Calculations on an O atom (bonded to 2 In and 1 Ga; to 3 In and 1 Ga without the defect; 3.15 Å from the defect) at an O vacancy holding two H (charge 0; as two H on metals; the missing O was bonded to 2 In, 1 Ga and 1 Zn; nearest metals Zn at 2.0 Å, Ga at 2.4 Å, In at 2.5 Å, In at 2.5 Å and Ga at 3.3 Å) in InGaZnO$_4$ in a low-density amorphous state at 4.75 g/cm³ with r2SCAN (remark: not checked against measurements; a learned potential made the glass; with the core hole its sign may differ) yield an initial-state O 1s binding-energy shift (relative to its element's mean in the defect-free film) of -0.30 eV and an initial-state O 1s binding-energy shift (relative to the same atom without the defect) of -0.05 eV. With rev-vdW-DF2, we obtain for the surface reaction CH$_2$CH(ads) + O(ads) → C$_2$H$_2$(ads) + OH(ads) on Co(0001) (remark: not checked against measurements) a reaction energy (each species adsorbed separately) of -0.46 eV. With HSE06 ΔSCF on r2SCAN+rVV10 geometries, we obtain for a surface Hf atom (bonded to 7 O, and to O of the adsorbate; 1.5 Å below the adsorbate-free surface's top heavy atom) beside reacted H2O2 (split into HO2 (on Hf) and H (on O)) on bare m-HfO$_2$($\bar{1}$11) surface (coverage 0.76 per nm²) (remark: its lab check passed, but had no case like this; other products may be lower; less sure for a transition metal in a compound) a core-level Hf 4f7/2 binding-energy shift (relative to the substrate's own line) of 0.18 eV. Calculations on a Cl atom (in Cl3OW; bonded to W) of reacted WOCl4 (split into Cl3OW (on Ru) and Cl (on Ru)) on clean Ru(0001) (coverage 0.99 per nm²) with r2SCAN ΔSCF on r2SCAN+rVV10 geometries (remark: not checked against measurements; other products may be lower) yield a core-level Cl 2p3/2 binding-energy shift (relative to Cl bonded to W in gaseous WOCl4, after adding the adsorbate-free surface's work function) of -2.50 eV, an initial-state part of the Cl 2p3/2 shift (relative to Cl bonded to W in gaseous WOCl4, after adding the adsorbate-free surface's work function) of -0.50 eV and a final-state (screening) part of the Cl 2p3/2 shift (relative to Cl bonded to W in gaseous WOCl4, after adding the adsorbate-free surface's work function) of -2.00 eV. With r2SCAN, we obtain for Gd-doped wurtzite AlN with Gd on 8.33% of cation sites ((0001) film at +3% biaxial strain, one quasi-random Al44Gd4N48 cell) (remark: not checked against measurements) a static permittivity perpendicular to c (at fixed strain) of 9.23 and a static permittivity along c (at fixed strain) of 11.11. With rev-vdW-DF2//r2SCAN+rVV10, we obtain for the reaction Mg* + 2 HCl(g) + CO(g) → Mg vacancy holding 2 H + MgCl2(CO)(g) at a top Mg atom (originally bonded to 5 O) on bare MgO(100) (1.41 nm² cell) (remark: not checked against measurements) an overall reaction energy per atom removed of 0.62 eV. With optB88-vdW//r2SCAN+rVV10, we obtain for tetrakis(dimethylamido)hafnium adsorbed on a full inhibitor layer of trimethoxy(propyl)silane (bound by Si(nPr)(OMe)3 + H* → SiC5H13O2* + CH4O; 1.8 per nm²), less one molecule per cell, on H/O/TiN(111) with a full O layer on the next-layer N sites and an H:O ratio of 1:3, H sitting on O (1.62 nm² cell) (remark: not checked against measurements) a molecular adsorption energy (negative if bound) of -1.30 eV. Calculations on tetrakis(dimethylamido)hafnium adsorbed on a full inhibitor layer of 2,2,6,6-tetramethyl-3,5-heptanedione (enol) (bound by Hthd + NH2* → C11H19O2* + NH3; 1.7 per nm²), less one molecule per cell, on amorphous Si$_3$N$_4$ with surface densities of 4.3 NH$_2$ and 4.3 NH per nm² (1.16 nm² cell) with transition-state theory on ωB97M-V//r2SCAN+rVV10 (remark: not checked against measurements; one patch of a glass that a learned potential made; the reference layer relaxed to a lower form; the slab has a lower form; with estimated vibrations) yield a Arrhenius activation energy of molecular desorption (250 °C) of 1.06 eV, a log10 of the rate constant of molecular desorption in s⁻¹ (150 °C) of 6.4, a log10 of the rate constant of molecular desorption in s⁻¹ (250 °C) of 8.9 and a log10 of the rate constant of molecular desorption in s⁻¹ (350 °C) of 10.5.